Crystal, Case, Theory, Result
"wurtzite AlN alloyed with Li and Hf at 4.17% and 8.33% of the cation sites, respectively", "zero pressure, one Al42Hf4Li2N48 SQS", r2SCAN+rVV10, effective coordination number of Al 4.0; mean bond length around Al 1.894 angstrom; effective coordination number of Hf 4.0; mean bond length around Hf 2.031 angstrom; effective coordination number of Li 3.9; mean bond length around Li 2.035 angstrom
"Be-substituted wurtzite Al0.67Sc0.33N, 12.5% on cation sites, with 4.17% of N sites vacant to compensate", "zero pressure, one Al26Sc16Be6N46 SQS", r2SCAN+rVV10, effective coordination number of Al 3.9; mean bond length around Al 1.896 angstrom; effective coordination number of Sc 4.0; mean bond length around Sc 2.086 angstrom; effective coordination number of Be 3.1; mean bond length around Be 1.731 angstrom